Computed values

Sr3Ag3Au2 [Cmcm] / r2SCAN / PDOS(E<sub>F</sub>) of strontium 4d orbitals per eV per atom of Sr: 0.48 / PDOS(E<sub>F</sub>) of silver 4d orbitals per eV per atom of Ag: 0.026 / PDOS(E<sub>F</sub>) of gold 5d orbitals per eV per atom of Au: 0.043
tetragonal Fe-Pt-Cu compound FePt<sub>12</sub>Cu<sub>3</sub> [P4/mmm, #123] / r2SCAN / PDOS(E<sub>F</sub>) of iron 3d orbitals per eV per atom of Fe: 0.81 / PDOS(E<sub>F</sub>) of platinum 5d orbitals per eV per atom of Pt: 0.83 / PDOS(E<sub>F</sub>) of copper 3d orbitals per eV per atom of Cu: 0.34
tetragonal Sr-Zn-In-Ga compound Sr<sub>2</sub>ZnIn<sub>4</sub>Ga<sub>3</sub> [P-4m2, #115] / r2SCAN / PDOS(E<sub>F</sub>) of strontium 4d orbitals per eV per atom of Sr: 0.23 / PDOS(E<sub>F</sub>) of zinc 3d orbitals per eV per atom of Zn: 0.007 / PDOS(E<sub>F</sub>) of indium 5s orbitals per eV per atom of In: 0.058 / PDOS(E<sub>F</sub>) of indium 5p orbitals per eV per atom of In: 0.23 / PDOS(E<sub>F</sub>) of gallium 4s orbitals per eV per atom of Ga: 0.034 / PDOS(E<sub>F</sub>) of gallium 4p orbitals per eV per atom of Ga: 0.22
Sc4Ta2Al3C3 [C2/c] / r2SCAN / PDOS(E<sub>F</sub>) of scandium 3d orbitals per eV per atom of Sc: 0.61 / PDOS(E<sub>F</sub>) of tantalum 5d orbitals per eV per atom of Ta: 0.64 / PDOS(E<sub>F</sub>) of aluminum 3p orbitals per eV per atom of Al: 0.34 / PDOS(E<sub>F</sub>) of carbon 2p orbitals per eV per atom of C: 0.11